Simulation summary

compound & symmetry & case & method & incompressibility [GPa] \\
\hline
NiZnB & Cmcm & - & DFT (r2SCAN) & 165 \\
VRuP2 & P-3m1 & - & DFT (r2SCAN) & 121 \\
HfAg & P4/nmm & spin polarisation off & DFT (r2SCAN) & 109 \\
TlPb₂SbTe₄ & Cmmm & - & DFT (r2SCAN) & 38 \\